Calculated properties

formula & symmetry & theory & result \\
\hline
Y2CI2 & R-3m & r2SCAN+rVV10 & calculated ΔE (lowest direct gap − fundamental gap, free-standing 1L) 0.34 eV; monolayer ionization potential 5.36 eV; work function difference ΔΦ between the two faces of a free-standing layer 0.00 eV; calculated E$_{g}$(monolayer) − E$_{g}$(bulk) 0.05 eV; total magnetic moment per area of an isolated single layer 0 μB per nm² \\
Na$_{2}$SnF$_{6}$ & Fddd & r2SCAN meta-GGA & V/N 13 A^3/atom \\
Ti$_{2}$VO$_{5}$ & C2/c & r2SCAN+U & density 4.40 g cm⁻³; E$_{compound}$ − E$_{competing}$ phases 11 meV atom⁻¹ \\
Cs$_{2}$PaUO$_{6}$ & Fm$\bar{3}$m & HSE06 hybrid DFT & magnetic moment 0.1 μB/atom \\